DFT results

## rhombohedral chromium(III) chloride (space group R-3), 2D slab, 2 ML
r2SCAN+rVV10 results
valence band maximum below the vacuum level: 7.38 eV

## orthorhombic InAl2P2Sb (space group Imm2), (0 1 0)-oriented surface, film thickness 12.4 Å
r2SCAN meta-GGA results
valence band maximum below the vacuum level: 4.63 eV

## monoclinic BiSO3F (space group P21/m), (1 1 0)-oriented surface, film thickness 7.6 Å
DFT-LDA results
valence band maximum below the vacuum level: 6.59 eV

## monoclinic Pb3Se2Te (space group P2/m), (1 1 0)-oriented surface, film thickness 11.4 Å
SCAN results
valence band maximum below the vacuum level: 4.82 eV